Calculated properties

monoclinic ZrO2 in P21/c, no. 14, complex of interstitial oxygen and niobium replacing zirconium, charge 0, spin 1/2, about C1 symmetry, nucleus: Zr with 8 O at 2.05 to 2.38 Å, 2.19 Å from the atom with the most spin | DD-PBE0 on HSE06 geometries (remark: this charge is never the stable one; the isotropic part lacks core polarization) | axial ⁹¹Zr hyperfine coupling b (A∥ = a + 2b) 0.46 MHz
ordered Hf0.5Zr0.5O2 in Pc, no. 7, complex of tungsten replacing hafnium and lanthanum replacing hafnium, polar orthorhombic phase, Hf and Zr in alternate (001) planes, charge -2, spin 3/2, about C1 symmetry, nucleus: Zr with 7 O at 2.05 to 2.31 Å, 3.46 Å from the atom with the most spin | DD-PBE0 on HSE06 geometries (remark: hardly checked against measurements for such a metal; the isotropic part lacks core polarization) | axial ⁹¹Zr hyperfine coupling b (A∥ = a + 2b) -0.43 MHz
ZrSiO4 in I41/amd, no. 141, complex of the silicon vacancy and phosphorus replacing silicon, charge 0, spin 1/2, about Cs symmetry, nucleus: Zr with 8 O at 2.11 to 2.26 Å, 2.15 Å from the atom with the most spin | PBEsol on HSE06 geometries (remark: the isotropic part lacks core polarization) | axial ⁹¹Zr hyperfine coupling b (A∥ = a + 2b) -0.55 MHz